DFT results

Q: What does r2SCAN give for LiPdAl2 (space group No. 225)?
A: The magnetization M is 0.00 μB per atom.

Task: estimate the r2SCAN result for Zr3Fe5Al (space group C2/m).
Answer: E_form -0.25 eV atom⁻¹

Task: estimate the HSE06 result for Co2Si3Te3 (space group No. 148).
Answer: calculated energy band gap 1.24 eV

Q: What does HSE06+D3 give for Bi6Cu2ThO8I2Cl6 (space group I4/mmm)?
A: The calculated minimum direct band gap is 1.07 eV, the calculated E_g (with SOC) is 0.39 eV, the mass density is 7.88 g/cc and the energy above the convex hull of competing phases is 24 meV atom⁻¹.

Q: What does r2SCAN give for CsV7O16 (space group No. 81) (remark: the magnetic order is undecided)?
A: The magnetization M is 0.11 μB per atom.

Q: What does r2SCAN give for La3Nb2N6 (space group No. 139) (spin-restricted)?
A: The E_form is -1.57 eV atom⁻¹.

Task: estimate the r²SCAN+D4 result for β-gallium germanium telluride.
Answer: magnetization M 0.00 μB per atom

Q: What does r2SCAN give for Mn2Co3Ga (space group No. 164)?
A: The shear modulus is 104 GPa and the E-modulus is 259 GPa.

Q: What does r2SCAN give for NdMnGe (space group No. 129)?
A: The shear modulus is 54 GPa and the E-modulus is 131 GPa.

Q: What does PBEsol give for Rb3BaIn2Hf2SbO12 (space group No. 156)?
A: The V/N is 14.3 Å³/atom.

Q: What does r2SCAN give for TiNb3O4 (space group No. 223)?
A: The incompressibility is 251 GPa.

Q: What does r2SCAN give for La3WO6Cl3 (10-10) (space group No. 176)?
A: The ionization potential (IP) is 6.83 eV.

Task: estimate the r²SCAN+rVV10 result for Ta4SbAs3 (space group Pmm2).
Answer: E_form -0.46 eV atom⁻¹

Task: estimate the r2SCAN result for Re3TcC2 (space group Pmn21).
Answer: E_form -0.09 eV atom⁻¹

Q: What does r2SCAN give for Ir2Pt (space group P-3m1)?
A: The E_form is 0.02 eV atom⁻¹.

Task: estimate the r2SCAN result for Sc4GeTe3 (space group No. 65).
Answer: V/N 24.5 Å³/atom

Task: estimate the HSE06 result for CuMn14S14I (space group No. 82).
Answer: maximum local magnetic moment 4.31 Bohr magnetons, magnetization 0.00 T and energy change from FM to the most stable non-FM ordering -108 meV per magnetic atom

Q: What does r²SCAN+rVV10 give for Sc3Ge2Sb (space group No. 59)?
A: The incompressibility is 85 GPa.

Q: What does r2SCAN give for CdAl2SiP4 (space group No. 7)?
A: The magnetization M is 0.00 μB per atom.

Q: What does HSE06 give for tetragonal calcium titanate perovskite?
A: The calculated minimum direct band gap is 3.89 eV.
In experiments on CaTiO3 (orthorhombic perovskite, Pnma), the smallest direct gap is 3.5 eV (Gamma-Gamma, approximate).

Task: estimate the r²SCAN, against HSE06's band edges result for interstitial H in Be3Po2Te (space group Cmc21).
Answer: defect donor level below the conduction band edge 2.19 eV, acceptor CTL w.r.t. VBM 0.37 eV, depth of the defect's deepest level from the nearer band edge 0.37 eV and E_f(H_i⁺, E_F = E_VBM) 1.69 eV

Task: estimate the r2SCAN result for Hf2Ta4Rh5Ir2Sb7 (space group P1).
Answer: mass density 11.34 g/cc, energy above the convex hull of competing phases 1 meV atom⁻¹ and cohesive energy per atom 5.89 eV atom⁻¹

Task: estimate the r²SCANh result for Y6Al11GeN18 (space group P1).
Answer: calculated energy band gap 1.48 eV

Task: estimate the optB86b-vdW result for Cu2MgTe2 (space group No. 166).
Answer: magnetization M 0.00 μB per atom